Computed values

non-crystalline In–Ga–Zn oxide with [In]:[Ga]:[Zn] = 2:1:1, Ga atom (bonded to 4 O; 3.74 Å from the defect) at interstitial H (charge -1; as H on metal; nearest metals Zn at 1.6 Å, In at 1.8 Å, In at 3.2 Å, In at 3.4 Å and Ga at 3.5 Å) by HSE06 on r2SCAN geometries (remark: such values missed their lab check; a learned potential made the glass; usually not the lowest form at this charge; includes a lasting rearrangement of the glass) => ⁷¹Ga quadrupolar coupling constant C_Q -16.3 MHz